Calculated properties

crystal, space group, theory, result
YHf2N3(10-13) surface, P-3m1, r2SCAN meta-GGA, electron work function 2.46 eV
TiSb2, I4/mcm, r2SCAN meta-GGA, magnetic moment 0.00 μB/atom
CrO2, Pnma, r2SCAN meta-GGA, calculated bandgap energy 0.00 eV
Mn2FeNbO6, R3, r2SCAN+U, volumetric mass density 5.27 g/cm^3; decomposition energy ΔE_d (compound minus competing phases) 36 meV/atom